formula & symmetry & system & theory & anisotropic Migdal–Eliashberg critical temperature T_c (r²SCAN, SOC-corrected where applicable) [K] \\
\hline
MoYB3 & P2_1/m & - & anisotropic Eliashberg theory in r²SCAN & 0.0 \\
Ti2InN & P63/mmc & spin-orbit: if heavy & anisotropic Eliashberg theory in r²SCAN & 1.9 \\
LaBa4O5 & I4 & - & anisotropic Eliashberg theory in r²SCAN & 0.0 \\
Rh3NdB2 & P6/mmm & - & anisotropic Eliashberg theory in r²SCAN & 4.8 \\
Dy2BC & C2/m & - & anisotropic Eliashberg theory in r²SCAN & 0.9 \\
YB2C2 & P4/mbm & - & anisotropic Eliashberg theory in r²SCAN & 2.8 \\
La4B2N5 & C2/m & - & anisotropic Eliashberg theory in r²SCAN & 0.0 \\
TiSc4N5 & I4/m & spin-orbit: if heavy & anisotropic Eliashberg theory in r²SCAN & 0.3 \\